formula & space group & method & directionally averaged hole effective mass (harmonic mean) [m₀] \\
\hline
RbMg$_4$P$_3$ & P4/mmm, tetragonal & r²SCAN & 0.878 \\